Computed values

We ran GGA-PBEsol on Ti₄IrCu (space group P4/mmm, #123) and found that its N(E) within ~0.4 eV of E_F is 0.703 states/eV per atom.
We ran GGA-PBEsol on Ta₈MnFeP₂ (space group P422, #89) (superlattice with 1/1 periodicity) and found that its N(E) within ~0.4 eV of E_F is 0.885 states/eV per atom, its spin polarisation near the Fermi level is -4.15 % and its maximum site-projected spin moment is 0.622 μ_B.
When Ta₄CoNi (space group Cmmm, #65) (superlattice with 2/2 periodicity) is calculated with r²SCAN, the N(E) within ~0.4 eV of E_F is 0.859 states/eV per atom.
When TaIr₃ (space group P6₃/mmc, #194) is calculated with LAK, the N(E) within ~0.4 eV of E_F is 0.336 states/eV per atom.
When Fe6SiGe (space group P-4m2) (2 + 2 superlattice) is calculated with GGA-PBEsol, the N(E) within ~0.4 eV of E_F is 0.795 states/eV per atom, the spin polarisation near the Fermi level is -3.88 %, the maximum site-projected spin moment is 2.189 μ_B, the magnetocrystalline anisotropy energy (positive for an easy axis) is 0.000 meV per atom, the MAE density (easy axis if positive) is 0.002 MJ/m³ and the orbital contribution to the magnetic moment of the most magnetic element is 0.047 μ_B.
When CuAl₂Ru₂ (space group P2/c, #13) (superlattice with 2/2 periodicity) is calculated with r²SCAN, the N(E) within ~0.4 eV of E_F is 0.610 states/eV per atom.
When WBC (space group P2/m) (1 + 1 superlattice) is calculated with GGA-PBEsol, the N(E) within ~0.4 eV of E_F is 0.305 states/eV per atom, the Hill-averaged shear modulus G_H is 257.7 GPa, the E_VRH is 625.0 GPa, the isotropic Poisson ratio (VRH) is 0.213, the aggregate compressional wave velocity V_P is 7.391 km/s and the transverse sound velocity v_t of the polycrystalline aggregate is 4.464 km/s.
We ran MS-B86bl on IrCo₂Ni₂ (space group P4/m, #83) (superlattice with 1/1 periodicity) and found that its N(E) within ~0.4 eV of E_F is 1.037 states/eV per atom, its spin polarisation near the Fermi level is -19.76 % and its maximum site-projected spin moment is 1.851 μ_B.
We ran WC on Nb₃Ta₂Mo₂ (space group R3̄m, #166) and found that its N(E) within ~0.4 eV of E_F is 0.976 states/eV per atom.
We ran HSE on ZrTiMo₂Mg₂C₂ (space group P3m1, #156) (superlattice with 1/1 periodicity) and found that its N(E) within ~0.4 eV of E_F is 0.535 states/eV per atom.
We ran MS1 on FePdNi₂ (space group P4/mmm, #123) and found that its N(E) within ~0.4 eV of E_F is 0.624 states/eV per atom, its spin polarisation near the Fermi level is -59.07 % and its maximum site-projected spin moment is 3.262 μ_B.
When Au₃PdIn (space group P3m1, #156) is calculated with DFT-LDA, the N(E) within ~0.4 eV of E_F is 0.356 states/eV per atom.
We ran GGA-PBEsol on Sc₆Ru₄FeCo (space group Pmmm, #47) (superlattice with 1/1 periodicity) and found that its N(E) within ~0.4 eV of E_F is 0.885 states/eV per atom, its spin polarisation near the Fermi level is -25.71 % and its maximum site-projected spin moment is 1.872 μ_B.
We ran PBEsol+D3(BJ) on MoSi2-type Au₂Al and found that its N(E) within ~0.4 eV of E_F is 0.237 states/eV per atom.
When Pd₆SeS (space group Amm2, #38) (superlattice with 1/1 periodicity) is calculated with HSE, the N(E) within ~0.4 eV of E_F is 0.293 states/eV per atom.
We ran GGA-PBEsol on Hf₄RuRh₃ (space group Amm2, #38) and found that its N(E) within ~0.4 eV of E_F is 0.452 states/eV per atom.
When dizirconium carbide (space group P3̄m1, #164) is calculated with HSE, the N(E) within ~0.4 eV of E_F is 0.512 states/eV per atom.
When Co₆Al₅Ge (space group Cmmm, #65) is calculated with v2-sregTM, the N(E) within ~0.4 eV of E_F is 0.422 states/eV per atom, the spin polarisation near the Fermi level is 52.65 % and the maximum site-projected spin moment is 0.418 μ_B.
We ran GGA-PBEsol on CaMgLa2Ga8 (space group P-4m2) (1 + 1 superlattice) and found that its N(E) within ~0.4 eV of E_F is 0.569 states/eV per atom.
When BaSi2 (space group P6/mmm) is calculated with optPBE-vdW, the N(E) within ~0.4 eV of E_F is 0.567 states/eV per atom.
We ran GGA-PBEsol on Pt5Cd (space group Cmmm) and found that its N(E) within ~0.4 eV of E_F is 0.905 states/eV per atom.
When W₄BC (space group P2/c, #13) (superlattice with 1/1 periodicity) is calculated with OFR2, the N(E) within ~0.4 eV of E_F is 0.442 states/eV per atom.
We ran optB86b-vdW on V₂Cu₂AlIn (space group P4mm, #99) (superlattice with 1/1 periodicity) and found that its N(E) within ~0.4 eV of E_F is 0.599 states/eV per atom.
We ran SOGGA on TaVIr₂ (space group P4/mmm, #123) (superlattice with 3/3 periodicity) and found that its N(E) within ~0.4 eV of E_F is 0.923 states/eV per atom.